Calculated properties

Ti₂NBr (P6̄m2)
functional: MACE-MPA-0 (machine-learned potential)
lowest zone-centre optic mode frequency (negative when imaginary): 22.51 cm^-1

strontium zirconium oxide (SrZrO₂) (R3m)
functional: PBEsol
lowest zone-centre optic mode frequency (negative when imaginary): 90.42 cm^-1

MoSeTe (Pm)
functional: PBE+D3(BJ)
lowest zone-centre optic mode frequency (negative when imaginary): 93.75 cm^-1

CdZn₃S₂Se₂ (P3m1)
functional: Stillinger-Weber (force field)
lowest zone-centre optic mode frequency (negative when imaginary): 52.95 cm^-1

AuCuSn₂ intermetallic (P3̄m1)
functional: PET-MAD-S 1.6 (machine-learned potential)
lowest zone-centre optic mode frequency (negative when imaginary): 69.78 cm^-1

iridium cobalt silicide (IrCoSi₂) (P2₁)
functional: PET-OMat-S (machine-learned potential)
lowest zone-centre optic mode frequency (negative when imaginary): 86.37 cm^-1

Fe₂CoNi intermetallic (Pmmm)
functional: EAM (force field)
lowest zone-centre optic mode frequency (negative when imaginary): 84.08 cm^-1

Cd4ZnTe5 (Imm2)
functional: PBE
lowest zone-centre optic mode frequency (negative when imaginary): 30.32 cm^-1

barium zirconium oxide (BaZrO₂) (R3m)
functional: MACE-MPA-0 (machine-learned potential)
lowest zone-centre optic mode frequency (negative when imaginary): 65.65 cm^-1

FeNi₄ intermetallic (Immm)
functional: PET-OMat-S (machine-learned potential)
lowest zone-centre optic mode frequency (negative when imaginary): 118.5 cm^-1

HfSnS₂Se₂ (Pm)
functional: LDA
lowest zone-centre optic mode frequency (negative when imaginary): 50.93 cm^-1

Ta2Nb4C3 (C2/m)
functional: LDA
lowest zone-centre optic mode frequency (negative when imaginary): 113.7 cm^-1

TiSn₂S₃Se₃ (R3)
functional: SevenNet-0+D3(BJ) (machine-learned potential)
lowest zone-centre optic mode frequency (negative when imaginary): 43.28 cm^-1